DFT results

The (100) surface of CsSrBr3 in Pnma (8.4 Å film) was studied in DFT (LDA), where its ionization potential equals 6.75 eV. A (110)-oriented surface of SnS2 (tin disulfide) in I-42d (d_slab = 9.7 Å) was studied in WC, where its ionization potential equals 6.33 eV. Measurements on SnS2 (P-3m1) find an ionisation energy of 6.54 eV. A (001)-oriented surface of γ-TaNO (d_slab = 19.2 Å) was studied in rev-vdW-DF2, where its ionization potential equals 6.27 eV. Within DFT-PBEsol, a two-dimensional structure of HfPt2S6 in P-31m (2L) is found to have an ionization potential of 5.99 eV.